{"formula": "Li2SrGeSe2S2", "sg": "Fmm2", "xc": "DFT-HSE06", "remark": "without LO-TO splitting", "ω_max(Γ) [cm-1]": 400}
{"formula": "Ta3NbCo4Ge4", "sg": "P-43m, no. 215", "case": "uniaxially strained by +1% along [110]", "xc": "SG4", "lowest optical-branch frequency at the BZ center (negative for an imaginary mode) [cm-1]": 119.0}
{"formula": "NaMgLaAg", "sg": "F-43m", "case": "on the lattice of CaMgLaAg", "xc": "DFT-r2SCAN", "⟨dNN⟩ [angstrom]": 3.335, "⟨dNN⟩ (Na site, 8-fold coordination) [angstrom]": 3.335}
{"formula": "K2MgCdP2", "sg": "P-4m2, no. 115", "xc": "DFT-r2SCAN", "density ρ [g/cc]": 3.033, "⟨dNN⟩ [angstrom]": 2.910, "unit cell dimension a [angstrom]": 4.441, "cell parameter along the c axis [angstrom]": 7.685, "⟨dNN⟩ (P site, 4-fold coordination) [angstrom]": 2.675}
{"formula": "Al2Sn2Se3S", "sg": "Fmm2, no. 42", "case": "-4.5% axial strain along [010] at fixed cross-section", "xc": "OFR2", "density of states within about 0.2 eV of the Fermi energy [states/eV per atom]": 0.235, "strain-induced change in total energy [meV/atom]": 9.282, "axial stress under uniaxial loading (tensile positive) [GPa]": -2.913}
{"formula": "InGa6P4Sb3", "sg": "Cm, no. 8", "xc": "DFT-PBEsol", "remark": "without LO-TO splitting", "ω_max(Γ) [cm-1]": 353}
{"formula": "Zn3Al2S5Se", "sg": "R3", "xc": "MACE-MPA-0 (machine-learned potential)", "bulk modulus B [GPa]": 50}
{"formula": "LaPtO4", "sg": "P-1, no. 2", "case": "in the unit cell of LaNiO4", "xc": "DFT-r2SCAN", "remark": "doubtful: the cells may be in different spin or electronic states, so their differences needn't come from the stated change; without LO-TO splitting", "ω_max(Γ) [cm-1]": 773}
{"formula": "Co2TaAl3", "sg": "Cmmm, no. 65", "xc": "PET-OMat-S (machine-learned potential)", "volume [Å3/atom]": 13.7}
{"formula": "ScRhPtIn", "sg": "I-4m2, no. 119", "xc": "r2SCAN+SOC", "volume [Å3/atom]": 16.8}
{"formula": "anti-K2NiF4-type Ca4Bi2O", "case": "under +3% shear between [100] and [001]", "xc": "DFT-r2SCAN", "lowest optical-branch frequency at the BZ center (negative for an imaginary mode) [cm-1]": 54.41, "one-third of the trace of the high-frequency dielectric tensor": 8.710, "direction-averaged n(0)": 2.951}
{"formula": "Ga3AlBP5", "sg": "R3m, no. 160", "xc": "DFT-HSE06", "remark": "without LO-TO splitting", "ω_max(Γ) [cm-1]": 727}
{"formula": "ordered Cd0.25Mg0.75O", "sg": "P-4m2, no. 115", "xc": "DFT-r2SCAN", "density ρ [g/cc]": 4.024, "⟨dNN⟩ [angstrom]": 2.004, "unit cell dimension a [angstrom]": 3.301, "cell parameter along the c axis [angstrom]": 9.442, "⟨dNN⟩ (Mg site, 4-fold coordination) [angstrom]": 1.981}
{"formula": "InSnSb", "sg": "P3m1, no. 156", "xc": "DFT-r2SCAN", "density of states within about 0.2 eV of the Fermi energy [states/eV per atom]": 0.352, "Fermi-surface average of vF [10⁵ m/s]": 9.698, "GH [GPa]": 23.79, "VRH-averaged elastic modulus E [GPa]": 59.02, "elastic stiffness constant C11 [GPa]": 72.98, "elastic stiffness constant C12 [GPa]": 13.09}
{"formula": "AlB4N3P2", "sg": "R3m, no. 160", "case": "under biaxial strain of -1% in the (0001) plane", "xc": "DFT-PBEsol", "lowest optical-branch frequency at the BZ center (negative for an imaginary mode) [cm-1]": 151.6}
{"formula": "Ag2In2Se3Te", "sg": "C2, no. 5", "xc": "PET-OMAD-S+D3(BJ) (machine-learned potential)", "bulk modulus B [GPa]": 52}